compound	space group	system	method	mean electron effective mass [electron masses]
La1 Li1 O6 Sn2	Pmm2	-	PBE	0.22
SrGa2As2	P21/c	-	revPBE+D3(BJ)	0.33
ordered Cd0.4Zn0.6Se0.2Te0.8	R3m	under uniaxial strain of -0.8% in the [1-100] direction	LDA	0.06
K1 O6 Sn2 Y1	Amm2	-	PBEsol	0.23